Simulation summary

crystal & space group & system & method & result \\
\hline
zinc-blende gallium arsenide & - & selenium–silicon complex (Se$_{\mathrm{As}}$–Si$_{\mathrm{As}}$), charge 0, atom: Se with 4 Ga at 2.54 to 2.60 Å, part of the defect & r²SCAN & ground-state q$_{Bader}$(Se) -0.74 e \\
zinc sulfide & F$\bar{4}$3m & Se_S at the (111) intrinsic stacking fault, q = 0 & r²SCAN & Q$_{Bader}$(Se), site nearest the fault plane -0.85 e; d$_{min}$(Se–X) at the site nearest the fault plane, X = any neighboring atom 2.426 Å; QTAIM charge of Se at a site remote from the fault -0.85 e; shortest bond length of Se in the bulk-like region away from the fault 2.423 Å; V$_{rel}$ (far from the fault) 5.9 Å³ \\
2H-molybdenum disulfide & - & oxygen–selenium complex (O$_{\mathrm{S}}$–Se$_{\mathrm{S}}$), 2H polytype, at the measured lattice, charge 0, atom: Se with 3 Mo at 2.51 to 2.54 Å, 5 S at 3.12 to 3.23 Å and 1 O at 3.19 Å, part of the defect & r²SCAN & ground-state q$_{Bader}$(Se) -0.42 e \\
2H-tungsten diselenide & P6$_3$/mmc & niobium–oxygen complex (Nb$_{\mathrm{W}}$–O$_{\mathrm{Se}}$), polytype 2H, measured unit-cell dimensions, charge q = -1 & r²SCAN & average Bader charge of 2 Se atoms 4.2 Å from the defect center -0.56 e; average Bader charge of 2 W atoms 4.2 Å from the defect center 1.07 e \\
sphalerite zinc selenide & - & vacancy–hydrogen complex (V$_{\mathrm{Zn}}$–H$_{\mathrm{i}}$), charge -1, atom: Se with 1 H at 1.48 Å and 3 Zn at 2.50 to 2.51 Å, 1.5 Å from the defect & r²SCAN & ground-state q$_{Bader}$(Se) -0.38 e; Bader charge difference Δq of Se (defective minus pristine crystal) 0.42 e \\
zinc-blende indium phosphide & F$\bar{4}$3m & beryllium–selenium complex (Be$_{\mathrm{In}}$–Se$_{\mathrm{P}}$), charge 0, atom: Se with 1 Be at 2.47 Å and 3 In at 2.71 Å, part of the defect & r²SCAN & ground-state q$_{Bader}$(Se) -0.87 e \\